Computed values

Formula	Symmetry	Case	Functional	Remark	Result
Zr4AlN5	R-3m	-	GGA-PBEsol	-	E_form -1.8 eV per atom
Ti4CoGa3	Pmm2	-	PET-OMat-S (machine-learned potential)	-	lowest zone-center optical phonon frequency (negative if imaginary) 59.20 1/cm
Yb2PdPtSb2	P-4m2	-	SevenNet-l3i5 (machine-learned potential)	-	G_VRH 25.50 GPa; E_Hill 68.68 GPa; elastic stiffness coefficient c11 109.2 GPa; elastic stiffness coefficient c12 57.22 GPa; elastic stiffness coefficient c13 57.24 GPa; elastic stiffness coefficient c33 109.2 GPa
FePt6Ni	P4/mmm	+2% biaxial strain in (001), no Poisson relaxation	r²SCAN	doubtful	spin polarisation of the electronic states near the Fermi level 23.12 %